Calculated properties

polar orthorhombic HfO$_{2}$ (Pca2$_{1}$, orthorhombic), O-site N paired with O-site F, charge +1, spin 1/2, on the O site with 3 Hf at a mean 2.10 Å and the O site with 3 Hf at a mean 2.10 Å, about C1 symmetry, nucleus: Hf with 1 N at 2.10 Å and 6 O at 2.13 to 2.22 Å, 2.1 Å from the atom with the most spin by r2SCAN on HSE06 geometries (remark: the electron may be partly the host's own; the isotropic part lacks core polarization) → Hf-177 isotropic HFCC -28.1 MHz, ¹⁷⁷Hf anisotropic hyperfine parameter b (A∥ = a + 2b) 0.62 MHz